DFT results

At the optB88-vdW//r²SCAN+rVV10 level, an inhibitor layer of pivalic acid (bound by tBuCOOH + OH* → C5H9O2* + H2O) on amorphous SiO2 with 4.1 OH per nm² (1.45 nm² cell) (remark: r2SCAN+rVV10 missed its lab check on layers' densities and losses; one patch of a glass that a learned potential made; the slab has a lower form) shows a differential adsorption reaction energy per molecule, 0 → 0.7 molecules/nm² (negative = exothermic) of -0.41 eV, a differential adsorption reaction energy per molecule, 0.7 → 1.4 molecules/nm² (negative = exothermic) of -0.33 eV, a differential adsorption reaction energy per molecule, 1.4 → 2.1 molecules/nm² (negative = exothermic) of -0.01 eV, a differential adsorption reaction energy per molecule, 2.1 → 2.8 molecules/nm² (negative = exothermic) of 0.02 eV and a differential adsorption reaction energy per molecule, 2.8 → 3.4 molecules/nm² (negative = exothermic) of 1.05 eV.

At the optB88-vdW on rev-vdW-DF2 geometries level, an ordered monolayer of the alcohol C10H5F17O (R-OH → RO* + H*, R = 1H,1H,2H,2H-perfluorodecyl, H* on a surface anion) on Al2O3(0001) (α phase, clean surface) (remark: not checked against measurements; a small difference, which magnifies errors; at one density or more, a surface atom has sunk, which raises the work function, and another form may be as low) shows a ΔE per added molecule (2.04 → 2.56 molecules/nm², ΔE < 0 favorable) of -2.3 eV.